Computed values

formula; symmetry; system; theory; remark; result
willemite-II silicon nitride; -; V_Si^× defect, 28-atom cell; PBE+D3(BJ); -; "net spin moment of the cell 4 μB; largest spin moment on one atom 0.439 μB"
Fe2BiTiO6; No. 146; -; DFT-PBEsol; "not the ground state; doubtful"; "density of states within about 0.4 eV of the Fermi level 0.469 states/eV per atom; spin polarisation near the Fermi level -81.19 %"